Simulation summary

Calculations on Sr on Hf's site next to W on Hf's site in monoclinic HfO2 (P21/c) (charge -2, spin 1, about C1 symmetry, nucleus: Hf with 7 O at 2.04 to 2.24 Å, 3.53 Å from the atom with the most spin) with DD-PBE0 on HSE06 geometries yield a net spin on the atom (in its Voronoi cell) of 0.003 electrons.

Calculations on the N–C complex (N_C–C_Si) in 4H-SiC (#186) (4H polytype, charge 0, spin 1/2, on the hexagonal site of C and the quasi-cubic site of Si, about Cs symmetry, nucleus: Si with 4 C at 1.87 to 1.90 Å, 2.66 Å from the atom with the most spin, mean of 2 alike) with hybrid DFT (HSE06) yield a net spin on the atom (in its Voronoi cell) of 0.036 electrons, a net s spin on the atom (in its PAW sphere) of 0.007 electrons, a net p spin on the atom (in its PAW sphere) of 0.008 electrons and a net d spin on the atom (in its PAW sphere) of 0.007 electrons.

With hybrid DFT (HSE06), we obtain for Ti on Hf's site next to Y on Hf's site in HfSiO4 (I41/amd) (charge 0, spin 1/2, about C1 symmetry, nucleus: Si with 4 O at 1.58 to 1.67 Å, 1.67 Å from the atom with the most spin) a net spin on the atom (in its Voronoi cell) of -0.004 electrons, a net s spin on the atom (in its PAW sphere) of -0.002 electrons, a net p spin on the atom (in its PAW sphere) of -0.005 electrons and a net d spin on the atom (in its PAW sphere) of 0.001 electrons.

Calculations on the H–Ga complex (H_i–Ga_Si) in zinc-blende SiGe (an ordered alloy, charge -1, spin 1/2, about Cs symmetry, nucleus: Si with 1 H at 1.58 Å and 3 Ge at 2.37 Å, with the most spin) with PBEsol on HSE06 geometries (remark: this charge is never the stable one; probably depends on the cell's size) yield a net spin on the atom (in its Voronoi cell) of 0.098 electrons.